Simulation summary

With r²SCAN+rVV10, we obtain for Ag₅PdTe₆ (No. 12) an ε′(633 nm) of -11 and an imaginary dielectric function ε_2(633 nm) of 7.0.

Calculations on CaAg2Ge (Cm) with r²SCAN yield an ε′(633 nm) of 0.13 and an imaginary dielectric function ε_2(633 nm) of 18.

With r²SCAN, we obtain for Sc₃CuAl₃Si₂ (No. 189) an ε′(633 nm) of 6.0 and an imaginary dielectric function ε_2(633 nm) of 26.

With r²SCAN, we obtain for La6Mg23Ru (Fm-3m) an ε′(633 nm) of -15 and an imaginary dielectric function ε_2(633 nm) of 22.

Calculations on Zr₂Ni₃Si₅ (No. 72) with r²SCAN yield an ε′(633 nm) of 3.2 and an imaginary dielectric function ε_2(633 nm) of 22.

Calculations on BaPdPtAl₅ (No. 44) with r²SCAN yield an ε′(633 nm) of -4.1 and an imaginary dielectric function ε_2(633 nm) of 16.

Calculations on BaCaN (No. 156) with r²SCAN+rVV10 yield an ε′(633 nm) of 6.8 and an imaginary dielectric function ε_2(633 nm) of 2.1.

With r²SCAN, we obtain for epsilon-HfH2 (I4/mmm) an ε′(633 nm) of 0.08 and an imaginary dielectric function ε_2(633 nm) of 18.

With r²SCAN, we obtain for LaIrPtIn₅ (No. 44) an ε′(633 nm) of -2.0 and an imaginary dielectric function ε_2(633 nm) of 21.

With r²SCAN, we obtain for La₂Pt₄InSb₃ (No. 115) an ε′(633 nm) of 2.4 and an imaginary dielectric function ε_2(633 nm) of 17.

With r²SCAN, we obtain for DyNi₄As₂ (No. 136) an ε′(633 nm) of -2.3 and an imaginary dielectric function ε_2(633 nm) of 15.

Calculations on Ca₂Pt₃CuAl₄ (No. 115) with r²SCAN yield an ε′(633 nm) of -14 and an imaginary dielectric function ε_2(633 nm) of 12.

Calculations on Ir3PdSi4 (Pm) with r²SCAN yield an ε′(633 nm) of 13 and an imaginary dielectric function ε_2(633 nm) of 13.

With r²SCAN, we obtain for Zr₂AuC (No. 63) an ε′(633 nm) of 4.4 and an imaginary dielectric function ε_2(633 nm) of 16.

With r²SCAN, we obtain for Pd₂ZnIn₂ (No. 164) an ε′(633 nm) of -0.50 and an imaginary dielectric function ε_2(633 nm) of 11.

With r²SCAN, we obtain for NiRhPdGa (No. 216) an ε′(633 nm) of 3.2 and an imaginary dielectric function ε_2(633 nm) of 26.

With r²SCAN, we obtain for Zr₄GeSi₃ (No. 6) an ε′(633 nm) of 0.67 and an imaginary dielectric function ε_2(633 nm) of 19.

With r²SCAN, we obtain for La₂PtZn (No. 11) an ε′(633 nm) of -8.0 and an imaginary dielectric function ε_2(633 nm) of 11.

Calculations on Y₂CuAu₃Si₄ (No. 115) with r²SCAN yield an ε′(633 nm) of 9.0 and an imaginary dielectric function ε_2(633 nm) of 27.

With r²SCAN+rVV10, we obtain for SrLaTeSe (No. 160) an ε′(633 nm) of 2.3 and an imaginary dielectric function ε_2(633 nm) of 1.6.

With r²SCAN, we obtain for EuPb₃ (No. 221) an ε′(633 nm) of -28 and an imaginary dielectric function ε_2(633 nm) of 19.

Calculations on La₂SbO₂ (No. 139) with r²SCAN yield an ε′(633 nm) of 2.3 and an imaginary dielectric function ε_2(633 nm) of 0.31.

Calculations on V₄AlC₂S (No. 187) with r²SCAN yield an ε′(633 nm) of 3.3 and an imaginary dielectric function ε_2(633 nm) of 16.

With r²SCAN, we obtain for Ti₈C₄Bi (No. 12) an ε′(633 nm) of 2.4 and an imaginary dielectric function ε_2(633 nm) of 16.

Calculations on Ta₄CoNi (No. 97) with r²SCAN yield an ε′(633 nm) of -1.7 and an imaginary dielectric function ε_2(633 nm) of 27.

Calculations on Y₄MgAg₃ (No. 47) with r²SCAN yield an ε′(633 nm) of -3.2 and an imaginary dielectric function ε_2(633 nm) of 11.

Calculations on BaLa₂Rh₉ (No. 166) with r²SCAN yield an ε′(633 nm) of -10 and an imaginary dielectric function ε_2(633 nm) of 28.

With r²SCAN, we obtain for Pd₅Ga₂Ge (No. 55) an ε′(633 nm) of -3.6 and an imaginary dielectric function ε_2(633 nm) of 18.

Calculations on Y₂Ru₂Si₂B (No. 12) with r²SCAN yield an ε′(633 nm) of 8.1 and an imaginary dielectric function ε_2(633 nm) of 13.

Calculations on YAl₆ (No. 125) with r²SCAN yield an ε′(633 nm) of -1.0 and an imaginary dielectric function ε_2(633 nm) of 34.

Calculations on YScSn₂ (No. 26) with r²SCAN yield an ε′(633 nm) of 7.1 and an imaginary dielectric function ε_2(633 nm) of 18.

Calculations on WRhPd (Cmcm) with r²SCAN yield an ε′(633 nm) of 6.7 and an imaginary dielectric function ε_2(633 nm) of 33.